We ran r2SCAN+rVV10//rev-vdW-DF2 on the reaction Ru(C6H6)(chd)* → Ru(chd)* + C6H6* on Ru(0001) precovered with 7.5 H per nm² (1.59 nm² cell, chd: 1,3-cyclohexadiene) (remark: the same calculation in rev-vdW-DF2 missed its lab check on clean surfaces' barriers; the path may rise further; any barrier to entering the layer is left out; only an estimate, as no saddle converged) and found that its energy of the transition state relative to the gas-phase reactant is -0.97 eV.

When the reaction Mo(C6H6)2* → Mo(cyclo[CCHCHCHCHCH])(C6H6)* + H* on Mo(111) is calculated with RPBE//rev-vdW-DF2, the energy of the transition state relative to the gas-phase reactant is 0.90 eV.